Calculated properties

wurtzite MgO alloyed with Zn, 1 Zn for Mg in 16 formula units, at equilibrium lattice parameters
functional: PBEsol
remark: not checked against measurements; the wurtzite cell's phonons weren't tested
total energy referenced to the rock-salt polymorph: 119.7 meV per formula unit